Calculated properties

Task: estimate the DFT-PBEsol result for Y2ScInN4 [R-3m].
Answer: elastic Debye temperature 584.8 K

Q: What does GLLB-SC give for ordered Mg0.5Zn0.5Se [R-3m, No. 166] ([11-20]–[0001] shear strain: +1.12%)?
A: The computed smallest direct gap is 1.472 eV.

Q: What does DFT-PBEsol give for half-Heusler TiNiGe (at 6 gigapascals)?
A: The hole mass (harmonic mean over directions) is 0.879 m_e.

Task: estimate the DFT (r2SCAN) result for fluorite-type lanthanum dihydride [Fm-3m, No. 225].
Answer: density of states within about 0.2 eV of the Fermi level 0.305 states/eV per atom, mean Fermi velocity 5.327 10⁵ m/s, shear modulus (Hill average) 36.96 GPa, Young's modulus (Hill average) 93.00 GPa, elastic constant C11 94.14 GPa and elastic constant C12 49.09 GPa

Task: estimate the DFT-PBEsol result for delafossite ScCuO2 [R-3m, No. 166].
Answer: bulk modulus 149 GPa

Task: estimate the DFT-PBEsol result for Cs2HgO2 [I4/mmm, No. 139] (remark: doubtful).
Answer: mean electron effective mass 0.78 electron masses

Measurements on AgI (P63mc) find a band gap of 2.8 eV (wurtzite, 300 K).
Q: What does PBE0 give for beta-silver iodide?
A: The computed smallest direct gap is 2.721 eV.

When TiAl3 (I4/mmm) is measured, the shear modulus is 93 GPa (tI8, polycrystal, average of single-crystal constants), the Young's modulus is 215 GPa, the C11 is 217.7 GPa (tetragonal, single crystal), the C12 is 57.7 GPa (tetragonal, single crystal), the C13 is 45.5 GPa (tetragonal, single crystal) and the C33 is 217.5 GPa (tetragonal, single crystal).
Q: What does PET-OMAD-S (machine-learned potential) give for D022 TiAl3 [I4/mmm]?
A: The shear modulus (Hill average) is 82.62 GPa, the Young's modulus (Hill average) is 194.5 GPa, the elastic constant C11 is 186.5 GPa, the elastic constant C12 is 79.38 GPa, the elastic constant C13 is 42.48 GPa and the elastic constant C33 is 202.2 GPa.